Calculated properties

- GaAs0.875P0.125/Ge on Ge(110): HSE06 with spin–orbit coupling ΔE$_{v}$ (GaAs$_{0.875}$P$_{0.125}$ relative to Ge) -0.617 eV, theoretical E$_{g}$(GaAs$_{0.875}$P$_{0.125}$) 1.388 eV, theoretical E$_{g}$(Ge) 0.716 eV
- junction between β-Al$_{1.25}$In$_{0.5}$Ga$_{0.25}$O$_{3}$ and β-Al$_{0.5}$In$_{0.25}$Ga$_{1.25}$O$_{3}$ on β-Al$_{0.5}$In$_{0.25}$Ga$_{1.25}$O$_{3}$(010): a dielectric-dependent hybrid with spin–orbit coupling (remark: this method failed a lab check: barrier for holes) ΔE$_{v}$ (β-Al$_{1.25}$In$_{0.5}$Ga$_{0.25}$O$_{3}$ relative to β-Al$_{0.5}$In$_{0.25}$Ga$_{1.25}$O$_{3}$) -0.236 eV